In experiments on As2S3 (P21/c), the formation enthalpy is -22.156 kcal/mol (orpiment, 298 K). Calculations on orpiment (arsenic trisulfide) with r²SCAN+rVV10 yield a formation energy of -0.17 eV/atom.
With DFT (r2SCAN), we obtain for Dy$_{2}$SbO$_{2}$ (#139) a volume of 19.5 Å³/atom.
With r²SCAN+rVV10, we obtain for Cs3Sb2F9 (P-3m1) a magnetic moment of 0.00 μB/atom.
With r²SCAN+rVV10, we obtain for VSnF$_{8}$ (#12) a volume of 12.2 Å³/atom.
Measurements on CrIBr2 (phase not stated) find a formation enthalpy of -0.856 eV/atom (298 K). With r²SCAN+rVV10, we obtain for CrIBr$_{2}$ (#1) a formation energy of -0.92 eV/atom.
With r²SCAN+U, we obtain for rubidium tetrachlorochromate(II) (#64) a computed least direct gap of 1.50 eV.
Calculations on ordered Rb$_{0.25}$Li$_{0.75}$F (#121) with r²SCANh yield a computed least direct gap of 8.07 eV, a density of 2.98 g/cm³ and an energy above competing phases of 138 meV/atom.
With DFT (PBE), we obtain for V$_{4}$CeSi$_{2}$N$_{2}$ (#65) a bulk modulus of 181 GPa.
Calculations on FePbBr$_{4}$ (#12) with r²SCAN+U+rVV10 yield a computed band gap of 2.85 eV.
With DFT (r2SCAN), we obtain for Al$_{3}$MgY$_{2}$ (#166) a formation energy of -0.45 eV/atom.
With DFT (r2SCAN), we obtain for TcC$_{4}$N$_{3}$ (#167) a formation energy of 0.79 eV/atom.
Calculations on NdMg2Cd (Fm-3m) with DFT (r2SCAN) yield a bulk modulus of 46 GPa.
With hybrid DFT (HSE06), we obtain for BeLiN (#62) a computed least direct gap of 4.09 eV.
Calculations on ScTi6Ge (P-6m2) with DFT (r2SCAN) yield a density of 4.85 g/cm³, an energy above competing phases of 211 meV/atom, a cohesive energy of 4.59 eV/atom and a states at Fermi level of 0.88 per eV per atom.
Calculations on cesium thorate (#36) with hybrid DFT (HSE06) yield a computed least direct gap of 4.11 eV and a computed band gap with spin-orbit coupling of 3.88 eV.
With r²SCAN+U, we obtain for MoFe$_{7}$O$_{12}$ (#1) a formation energy of -1.67 eV/atom.
With DFT (r2SCAN), we obtain for CaRe4Al8 (I4/mmm) a formation energy of -0.32 eV/atom.
Calculations on Pb$_{3}$Zr$_{5}$O (#193) with DFT (PBEsol) yield a magnetic moment of 0.00 μB/atom.
With r²SCAN+rVV10, we obtain for Na$_{2}$TeI$_{6}$ (#12) a formation energy of -0.73 eV/atom.
In the lab, MoNCl3 (P-1) shows a density of 2.93 g/cm³ (X-ray density). With DFT (PBE), we obtain for molybdenum nitride trichloride (#87) a density of 2.14 g/cm³, an energy above competing phases of 36 meV/atom and a cohesive energy of 3.91 eV/atom.
Calculations on Ni$_{3}$MnSb$_{2}$ (#166) with r²SCAN+rVV10 yield a formation energy of -0.17 eV/atom.
With hybrid DFT (HSE06), we obtain for CsIF$_{4}$ (#140) a computed least direct gap of 4.81 eV, a density of 3.73 g/cm³ and an energy above competing phases of -63 meV/atom.
Calculations on Rb2SiSeS2 (C2/m) with r²SCAN+rVV10 yield a volume of 30.5 Å³/atom.
With DFT (r2SCAN), we obtain for LaCs$_{3}$F$_{6}$ (#163) a volume of 28.7 Å³/atom.